Calculated properties

bare W(110), reaction Mo(NMe2)4 → C8H23MoN4* + H* (by C-H scission; Mo(NMe2)4 = tetrakis(dimethylamido)molybdenum) at a full inhibitor layer of acetic acid (bound by AcOH → C2H3O2* + ½ H2; 7.4 per nm²), less one molecule per cell,, 1.48 nm² cell, gas at 10 Pa; transition-state theory on rev-vdW-DF2//r2SCAN+rVV10 (remark: not checked against measurements; an unconfirmed saddle; the inhibitors move aside, over an unknown barrier; with estimated vibrations); Arrhenius activation energy of the reaction from the adsorbed state (250 °C): 2.24 eV; log10 of the rate constant of the reaction from the adsorbed state in s⁻¹ (250 °C): -13.0; log10 of the reaction probability per collision (250 °C): -29.1
unpassivated, adsorbate-free p(2x2) Si(100) with asymmetric surface dimers, reaction GeCl4 → GeCl3* + Cl*, 1.18 nm² surface unit cell, gas-phase pressure of 10 Pa; transition-state theory on rev-vdW-DF2//r2SCAN+rVV10 (remark: this method missed its lab check on sticking probabilities; a lower path may exist; a lower, reacted state exists); Arrhenius activation energy of the reaction from the adsorbed state (250 °C): 0.09 eV; log10 of the rate constant of the reaction from the adsorbed state in s⁻¹ (250 °C): 11.5; log10 of the reverse rate constant in s⁻¹ (250 °C): -13.4; log10 of the reaction probability per collision (250 °C): -0.9